DFT results

Task: estimate the HSE06 result for the (110) tetragonal Y3Rh2In surface (P4/mmm, no. 123) (film thickness 7.2 Å) (remark: doubtful).
Answer: density of electronic states g(E) within roughly 0.2 eV on either side of the Fermi level 0.457 states/eV per atom